BiSbNb2Cl16 (C2), +2% uniaxial strain along [010] | PBE+D3(BJ) | atomic volume: 28.9 Å^3/atom